Computed values

compound, space group, theory, energy of formation [eV/atom]
MgSi(BO₃)₂, R3̄, r²SCAN, -2.78
BaSr₂Pd₂, P4/mbm, r²SCAN, -0.47
Ti₃SnC, Cmcm, r²SCAN, -0.71
Ba₂Mn₂NpN₆, R3̄m, r²SCAN, -0.91
Fe₇O₈, P1̄, r2SCAN+U, -1.47
Na₃Sr(O₂)₄, Fmmm, r²SCAN, -1.12
Cs₂GaBr₅, I4mm, r2SCAN+rVV10, -1.52
YAl, Pbcm, r²SCAN, -0.48
RbFeIrAs₂, I4̄m2, r²SCAN, -0.43
Sc₃IrO, Cmcm, r²SCAN, -1.78
Ce3ReN6, Cmc21, r²SCAN, -1.33
NiSiAsO, P4/nmm, r²SCAN, -0.57
CdP4O11, P-1, r²SCAN, -2.16
Cs₂Li₂FeO₄, P1̄, r2SCAN+U, -1.74
LiCu₂F₄, P2₁/m, r²SCAN, -1.99
Li₄PtHfO₆, C2, r²SCAN, -2.23
Np(IO3)4, P42/n, r2SCAN+rVV10, -0.93
Cs₂CdNp₃S₈, Cm, r2SCAN+rVV10, -1.60
AgRh4Te8, F-43m, r2SCAN+rVV10, -0.37
KSrB₁₂, Fm3̄m, r²SCAN, -0.32
K₃Ca₂US₆, C2/m, r2SCAN+rVV10, -1.95
RuZn₅, Cmmm, r²SCAN, -0.10
MgAu₅Sb, P4/mmm, r²SCAN, -0.18
RbAc₅Te₈, I4̄, r2SCAN+rVV10, -1.89
La₂Rh₅InB₂, P4/mbm, r²SCAN, -0.71
Sr₂Cu₅Zn₅, Pmmm, r²SCAN, -0.16
Sc5Hf3As8, R-3m, r²SCAN, -1.44
Ni4GaGe, Pmc21, r²SCAN, -0.30
Pd₃Au₄Al₄, Immm, r²SCAN, -0.53
Gd₅Bi₃, P6₃/mcm, r2SCAN+rVV10, -0.91
ZrGa3, Pm-3m, r²SCAN, -0.48
SrPt₂O₄, P1̄, r²SCAN, -1.45